Task: estimate the r²SCAN+rVV10 result for Ag3BiTe4 in P2/m.
Answer: ΔH_f -0.06 eV/atom

Task: estimate the HSE06 result for MgHg4Te5 in I-4.
Answer: ΔH_f -0.43 eV/atom

Task: estimate the r²SCAN result for a neutral Fe vacancy (V_Fe) in intermetallic Fe3Ir5 in Cmmm.
Answer: change in total supercell magnetisation on introducing a vacancy 3.11 μB

Q: What does r²SCAN give for intermetallic Nb2MoCr in Immm?
A: The magnetization M is 0.00 Bohr magnetons per atom.

Q: What does HSE06 give for the magnesium cadmium tin phosphide MgCdSn2P4 in I-4?
A: The minimum site-exchange energy of two unlike atoms is 0.01 eV.

Task: estimate the r²SCAN+U result for CoCs2SiO4 in I-4.
Answer: ΔH_f -2.24 eV/atom

Q: What does r²SCAN+rVV10 give for ScHBr2(0001) in P63/mmc?
A: The semilocal EA is 3.51 eV and the semilocal IP is 6.34 eV.

Task: estimate the r²SCAN result for the chromium carbide Cr2C in Pnnm (no spin).
Answer: ΔH_f 0.06 eV/atom

Task: estimate the r²SCAN+rVV10 result for the copper indium gallium selenide Cu3In2GaSe6 in C2.
Answer: magnetization M 0.00 Bohr magnetons per atom

Task: estimate the r²SCAN result for the hafnium zirconium nitride Hf5ZrN6 in C2/m.
Answer: B_0 278 GPa

Task: estimate the r²SCAN result for Ta16Al7SbO48 in Fmmm (remark: the magnetic order is undecided).
Answer: magnetization M 0.03 Bohr magnetons per atom

Q: What does r²SCAN0 give for Ba3Mg8CdP8O32 in P-3?
A: The volume is 14.0 Å³ per atom.

Q: What does r²SCAN give for intermetallic Ba7Hg31 in P-6m2?
A: The shear elastic modulus is 9 GPa and the elastic modulus is 24 GPa.

Task: estimate the RPBE result for the (10-10) surface of Co3Si in P63/mmc.
Answer: O adsorption energy (RPBE) 0.05 eV, N adsorption energy (RPBE) -0.05 eV and ΔE_N* − ΔE_O* (RPBE) -0.10 eV

Task: estimate the r²SCAN result for Ta5GeSi2 in I4/mcm.
Answer: minimum site-exchange energy of two unlike atoms 0.29 eV

Task: estimate the G0W0 with the Bethe-Salpeter equation (from r²SCAN) result for the cesium barium iodide Cs4BaI6 in R-3c.
Answer: theoretical E_g^opt (G0W0+BSE) 5.52 eV, G0W0-BSE energy of the first direct exciton 5.52 eV and theoretical exciton binding energy included in the optical gap 0.82 eV

Task: estimate the HSE06 under pressure (with r²SCAN's cells and pressures) result for ordered Ge0.75Si0.25O2 in P3221.
Answer: volume deformation potential a_V of the smallest direct HSE06 gap -1.73 eV

Q: What does the study of a defect (r²SCAN+rVV10, against HSE06's band edges) give for interstitial Be in HgCd3S4 in P-43m?
A: The formation energy of the defect with the Fermi level at mid-gap, under growth conditions that favour it is 1.30 eV and the midgap interstitial formation energy E_form relative to the elemental phase is -0.69 eV.

Q: What does r²SCAN give for the sodium calcium aluminum fluoride NaCaAlF6 in P-31c?
A: The shear elastic modulus is 36 GPa and the elastic modulus is 92 GPa.

Task: estimate the r²SCAN result for the calcium copper vanadium oxide CaCu3V4O12 in Im-3.
Answer: shear elastic modulus 124 GPa and elastic modulus 317 GPa

Q: What does r²SCAN, Reuss's bound at 300 K give for the bismuth magnesium oxide Bi2Mg4O9 in P-3c1?
A: The r2SCAN-calculated K_Reuss at 300 K is 133.7 GPa.

Q: What does r²SCAN give for intermetallic RuRh36Sn23 in R3?
A: The magnetization M is 0.06 Bohr magnetons per atom.

Q: What does r²SCAN+rVV10 give for SrNH in Pnma?
A: The ΔH_f is -0.87 eV/atom.

Task: estimate the r²SCAN result for the (11-20) surface of zinc hafnium oxide ZnHfO3 in R3c.
Answer: semilocal IP 7.43 eV and semilocal EA 3.19 eV